DFT results

Formula, Symmetry, System, Functional, Proportion of the equilibrium crystal habit covered by {001} faces [%]
Hg1 Mg2 Te4 Zn1, I-42m, face: (0 0 1), r²SCAN+rVV10, 14
TiNF, P4/mmm, face: (0 0 1), r²SCAN+rVV10, 40
As3 Hf2 Na2 S2 Sc1, I4/mmm, face: (0 0 1), r²SCAN+rVV10, 49
Hg2 Mg1 S4 Zn1, I-42m, face: (0 0 1), r²SCAN+rVV10, 20